1. double perovskite lanthanum zinc titanate: r2SCAN density ρ 6.54 g/cm³, E_hull (compound itself excluded from the hull) -2 meV per atom, cohesive energy (E_coh) 6.38 eV per atom